Simulation summary

| Crystal | Space group | Case | Functional | Result |
|---|---|---|---|---|
| AuBiTe2 | R-3m | on the lattice of InBiTe2 | PBEsol | lowest zone-center optical phonon frequency (negative if imaginary) -30.14 cm⁻¹ |
| tetragonal CaPtAgGe2 | I-4m2, #119 | - | HSE06 | theoretical bandgap 0.00 eV |
| tetragonal Sc3RuAg2 | P4/mmm, #123 | - | HSE06 | electronic density of states near the Fermi level (within about 0.4 eV) 0.509 states/eV per atom |
| monoclinic TaCr2S6 | C2/m, #12 | - | r2SCAN+rVV10 | net spin moment 0.57 μB/atom |